- tetragonal lithium indium oxide (I4_1/amd, no. 141), -2% axial strain in the [001] direction: PET-OMAD-S (machine-learned potential) lowest zone-center optical phonon frequency (negative if imaginary) 126.9 1/cm
- WC-type tungsten mononitride: DFT-PBEsol density of electronic states g(E) within roughly 0.2 eV on either side of the Fermi level 0.487 states/eV per atom, Fermi velocity averaged over the Fermi surface 7.383 10⁵ m/s
- tetragonal AuAlO2 (P4/mmm, no. 123): PBE+D3(BJ) cell parameter a 3.611 Å, c lattice constant 3.862 Å, theoretical density 8.439 g/cm3, mean nearest-neighbour distance 2.015 Å
- rhombohedral Ti4Co7Ge3Si3 (R3m, no. 160), -2% (0001) biaxial strain: DFT-r2SCAN mean biaxial stress (tension positive) -9.289 GPa
- trigonal LiFeS2 (P-3m1, no. 164), +3.6% [0001]/[1-100] shear strain: DFT (LDA) mean nearest-neighbour distance 2.297 Å, min. Fe–1NN distance 2.238 Å, maximum distance from Fe to its first-shell neighbors 2.256 Å
- cubic gold dioxide (Fd-3m, no. 227): DFT-r2SCAN atomic volume 16.2 Å³/atom
- cubic silver (Fm-3m, no. 225): GFN1-xTB (tight binding) Voigt–Reuss–Hill shear modulus 21.69 GPa, Hill-averaged Young's modulus 61.15 GPa, second-order elastic constant C11 131.3 GPa, second-order elastic constant C12 104.0 GPa, second-order elastic constant C44 29.62 GPa, Poisson's ratio (Hill) 0.410 [experiment: shear modulus 29 GPa (fcc), Young's modulus 79 GPa (fcc), C11 124 GPa (single crystal, 300 K), C12 93.4 GPa (single crystal, 293 K), C44 45.4 GPa (fcc, single crystal, 298 K, adiabatic), Poisson's ratio 0.37 (fcc)]
- TiCoNiSi6 (I4mm), +3% uniaxial strain along [100]: DFT-PBE atomic volume 14.5 Å³/atom